DFT results

compound, space group, theory, result, lab value
Mg2CdO3, #164, r2SCAN+rVV10, DOS effective mass of electrons mde 0.33 m_e; hole density-of-states effective mass 7.06 m_e; smallest splitting between the lowest and next conduction bands near the conduction band minimum 4.00 eV; minimum directional electron effective mass 0.31 m_e; m*e along the heaviest axis 0.35 m_e; energy separation between the CBM and the opposite-spin conduction band edge 0.00 eV, -
strontia, #194, "a calculation of effective masses (r2SCAN on HSE06's structure, without spin-orbit coupling)", DOS effective mass of electrons mde 1.41 m_e; hole density-of-states effective mass 1.52 m_e; average effective mass of holes 1.38 m_e; smallest splitting between the lowest and next conduction bands near the conduction band minimum 0.23 eV; minimum directional electron effective mass 0.56 m_e; m*e along the heaviest axis 0.67 m_e, "SrO (Fm-3m): electron mass = 0.77 m_e (polaron, Hall mobility)"
Ti15Sn4WO40, P1, "r2SCAN, without spin-orbit coupling, at 300 K", DOS effective mass of electrons mde 2.74 m_e; hole density-of-states effective mass 13.23 m_e, -
Pb3Zr2TiO9, P3m1, r2SCAN+rVV10, DOS effective mass of electrons mde 4.15 m_e; hole density-of-states effective mass 2.00 m_e; smallest splitting between the lowest and next conduction bands near the conduction band minimum 0.00 eV; minimum directional electron effective mass 1.78 m_e; m*e along the heaviest axis 2.04 m_e; energy separation between the CBM and the opposite-spin conduction band edge 0.00 eV, -
Na2BeSiSe4, #15, r2SCAN, DOS effective mass of electrons mde 1.00 m_e; hole density-of-states effective mass 1.94 m_e; smallest splitting between the lowest and next conduction bands near the conduction band minimum 0.00 eV; minimum directional electron effective mass 0.41 m_e; m*e along the heaviest axis 2.72 m_e; energy separation between the CBM and the opposite-spin conduction band edge 0.00 eV, -
MgBe3S4, #121, "a calculation of effective masses (r2SCAN on HSE06's structure, without spin-orbit coupling)", DOS effective mass of electrons mde 0.44 m_e; hole density-of-states effective mass 2.01 m_e; average effective mass of holes 0.93 m_e; smallest splitting between the lowest and next conduction bands near the conduction band minimum 1.70 eV; minimum directional electron effective mass 0.36 m_e; m*e along the heaviest axis 0.65 m_e, -
LiCuAl2S4, #4, r2SCAN, DOS effective mass of electrons mde 0.34 m_e; hole density-of-states effective mass 2.44 m_e; smallest splitting between the lowest and next conduction bands near the conduction band minimum 0.14 eV; minimum directional electron effective mass 0.31 m_e; m*e along the heaviest axis 0.38 m_e; energy separation between the CBM and the opposite-spin conduction band edge 0.00 eV, -
Ga2S3, Imm2, "r2SCAN+rVV10, without spin-orbit coupling, at 300 K", DOS effective mass of electrons mde 1.10 m_e; hole density-of-states effective mass 2.79 m_e, -
BaSrCdMoO6, #4, r2SCAN+rVV10, DOS effective mass of electrons mde 4.64 m_e; hole density-of-states effective mass 5.10 m_e; smallest splitting between the lowest and next conduction bands near the conduction band minimum 0.00 eV; minimum directional electron effective mass 2.54 m_e; m*e along the heaviest axis 3.47 m_e; energy separation between the CBM and the opposite-spin conduction band edge 0.00 eV, -
KLi2NbS4, I-42m, r2SCAN+rVV10, DOS effective mass of electrons mde 1.98 m_e; hole density-of-states effective mass 2.39 m_e; smallest splitting between the lowest and next conduction bands near the conduction band minimum 0.06 eV; minimum directional electron effective mass 1.06 m_e; m*e along the heaviest axis 2.85 m_e; energy separation between the CBM and the opposite-spin conduction band edge 0.00 eV, -
Ca4Al6O13, I-43m, r2SCAN+rVV10, DOS effective mass of electrons mde 0.48 m_e; hole density-of-states effective mass 32.61 m_e; smallest splitting between the lowest and next conduction bands near the conduction band minimum 2.29 eV; minimum directional electron effective mass 0.48 m_e; m*e along the heaviest axis 0.48 m_e; energy separation between the CBM and the opposite-spin conduction band edge 0.00 eV, -
PbGaF7, #4, r2SCAN+rVV10, DOS effective mass of electrons mde 0.46 m_e; hole density-of-states effective mass 22.79 m_e; smallest splitting between the lowest and next conduction bands near the conduction band minimum 2.21 eV; minimum directional electron effective mass 0.42 m_e; m*e along the heaviest axis 0.51 m_e; energy separation between the CBM and the opposite-spin conduction band edge 0.00 eV, -
Al4Ge3Sb4SiO24, Cmm2, r2SCAN+rVV10, DOS effective mass of electrons mde 0.35 m_e; hole density-of-states effective mass 1.86 m_e; smallest splitting between the lowest and next conduction bands near the conduction band minimum 0.66 eV; minimum directional electron effective mass 0.35 m_e; m*e along the heaviest axis 0.37 m_e; energy separation between the CBM and the opposite-spin conduction band edge 0.00 eV, -
Be7Si11C4N14, #26, "a calculation of effective masses (r2SCAN on HSE06's structure, without spin-orbit coupling)", DOS effective mass of electrons mde 0.60 m_e; hole density-of-states effective mass 3.01 m_e; average effective mass of holes 1.28 m_e; smallest splitting between the lowest and next conduction bands near the conduction band minimum 0.11 eV; minimum directional electron effective mass 0.48 m_e; m*e along the heaviest axis 0.81 m_e, -
Dy3CdO2(BH4)2Br4F, #143, r2SCAN+rVV10, DOS effective mass of electrons mde 2.14 m_e; hole density-of-states effective mass 6.63 m_e; smallest splitting between the lowest and next conduction bands near the conduction band minimum 0.32 eV; minimum directional electron effective mass 0.84 m_e; interband spacing to the next-higher band at the electron band edge 0.40 eV; hole effective mass in the lightest direction 3.17 m_e, -
ZnBe4Se4S, P21, "r2SCAN+rVV10, without spin-orbit coupling, at 300 K", DOS effective mass of electrons mde 2.09 m_e; hole density-of-states effective mass 1.27 m_e, -
Cs2AgCl3, #62, r2SCAN+rVV10, DOS effective mass of electrons mde 0.47 m_e; hole density-of-states effective mass 5.97 m_e; smallest splitting between the lowest and next conduction bands near the conduction band minimum 0.50 eV; minimum directional electron effective mass 0.38 m_e; m*e along the heaviest axis 0.56 m_e; energy separation between the CBM and the opposite-spin conduction band edge 0.00 eV, -
PrLuO3, #62, r2SCAN+rVV10, DOS effective mass of electrons mde 3.74 m_e; hole density-of-states effective mass 3.10 m_e; smallest splitting between the lowest and next conduction bands near the conduction band minimum 0.00 eV; minimum directional electron effective mass 1.19 m_e; m*e along the heaviest axis 3.36 m_e; energy separation between the CBM and the opposite-spin conduction band edge 0.00 eV, -
2H epsilon-gallium(II) selenide, -, r2SCAN, DOS effective mass of electrons mde 0.14 m_e; hole density-of-states effective mass 0.62 m_e; smallest splitting between the lowest and next conduction bands near the conduction band minimum 0.80 eV; minimum directional electron effective mass 0.15 m_e; m*e along the heaviest axis 0.15 m_e; energy separation between the CBM and the opposite-spin conduction band edge 0.00 eV, "GaSe (phase not stated): electron mass = 0.17 m_e (in the basal plane, direct-gap conduction band minimum)"
Mg2ZnS3, #36, r2SCAN, DOS effective mass of electrons mde 0.26 m_e; hole density-of-states effective mass 1.85 m_e; smallest splitting between the lowest and next conduction bands near the conduction band minimum 0.97 eV; minimum directional electron effective mass 0.25 m_e; m*e along the heaviest axis 0.27 m_e; energy separation between the CBM and the opposite-spin conduction band edge 0.00 eV, -
Gd3NbO7, #63, r2SCAN+rVV10, DOS effective mass of electrons mde 3.67 m_e; hole density-of-states effective mass 2.42 m_e; smallest splitting between the lowest and next conduction bands near the conduction band minimum 0.00 eV; minimum directional electron effective mass 0.93 m_e; m*e along the heaviest axis 4.28 m_e; energy separation between the CBM and the opposite-spin conduction band edge 0.00 eV, -
calcium metagermanate, #88, r2SCAN, DOS effective mass of electrons mde 0.42 m_e; hole density-of-states effective mass 8.38 m_e; smallest splitting between the lowest and next conduction bands near the conduction band minimum 1.55 eV; minimum directional electron effective mass 0.43 m_e; m*e along the heaviest axis 0.44 m_e; energy separation between the CBM and the opposite-spin conduction band edge 0.00 eV, -
Cs4AuI3, P4/mmm, r2SCAN+rVV10, DOS effective mass of electrons mde 0.43 m_e; hole density-of-states effective mass 2.72 m_e; smallest splitting between the lowest and next conduction bands near the conduction band minimum 0.94 eV; minimum directional electron effective mass 0.24 m_e; m*e along the heaviest axis 0.60 m_e; energy separation between the CBM and the opposite-spin conduction band edge 0.00 eV, -
SrPr2Lu2O7, #4, "r2SCAN, without spin-orbit coupling, at 300 K", DOS effective mass of electrons mde 2.48 m_e; hole density-of-states effective mass 3.20 m_e, -
InGa3N4, #215, "a calculation of effective masses (r2SCAN on HSE06's structure, without spin-orbit coupling)", DOS effective mass of electrons mde 0.13 m_e; hole density-of-states effective mass 3.77 m_e; average effective mass of holes 1.12 m_e; smallest splitting between the lowest and next conduction bands near the conduction band minimum 2.27 eV; minimum directional electron effective mass 0.14 m_e; m*e along the heaviest axis 0.14 m_e, -
SrMn4S5, #166, r2SCAN+rVV10, DOS effective mass of electrons mde 2.53 m_e; hole density-of-states effective mass 1.26 m_e; smallest splitting between the lowest and next conduction bands near the conduction band minimum 0.49 eV; minimum directional electron effective mass 0.65 m_e; m*e along the heaviest axis 8.27 m_e; energy separation between the CBM and the opposite-spin conduction band edge 0.00 eV, -
14H-silicon carbide, #156, r2SCAN, DOS effective mass of electrons mde 1.15 m_e; hole density-of-states effective mass 2.35 m_e; smallest splitting between the lowest and next conduction bands near the conduction band minimum 0.09 eV; minimum directional electron effective mass 0.34 m_e; energy separation between the CBM and the opposite-spin conduction band edge 0.00 eV; interband spacing to the next-higher band at the electron band edge 0.11 eV, "SiC (α, P63mc): electron mass = 0.6 m_e (averaged effective mass)"
Ag15CuTa15NbO48, #1, "r2SCAN, at 300 K", DOS effective mass of electrons mde 1.15 m_e; hole density-of-states effective mass 13.46 m_e, -
YTiSbO6, #149, r2SCAN+rVV10, DOS effective mass of electrons mde 1.27 m_e; hole density-of-states effective mass 14.13 m_e; smallest splitting between the lowest and next conduction bands near the conduction band minimum 0.60 eV; minimum directional electron effective mass 0.87 m_e; m*e along the heaviest axis 3.49 m_e; energy separation between the CBM and the opposite-spin conduction band edge 0.00 eV, -
AsS3, R-3c, "r2SCAN+rVV10, without spin-orbit coupling, at 300 K", DOS effective mass of electrons mde 2.29 m_e; hole density-of-states effective mass 3.87 m_e, -
gallium orthoarsenate, #74, r2SCAN+rVV10, DOS effective mass of electrons mde 0.27 m_e; hole density-of-states effective mass 6.47 m_e; smallest splitting between the lowest and next conduction bands near the conduction band minimum 1.82 eV; minimum directional electron effective mass 0.22 m_e; m*e along the heaviest axis 0.31 m_e; energy separation between the CBM and the opposite-spin conduction band edge 0.00 eV, -
Cs2AgYCl6, #225, r2SCAN+rVV10, DOS effective mass of electrons mde 2.29 m_e; hole density-of-states effective mass 9.20 m_e; smallest splitting between the lowest and next conduction bands near the conduction band minimum 0.00 eV; minimum directional electron effective mass 1.14 m_e; m*e along the heaviest axis 1.14 m_e; energy separation between the CBM and the opposite-spin conduction band edge 0.00 eV, -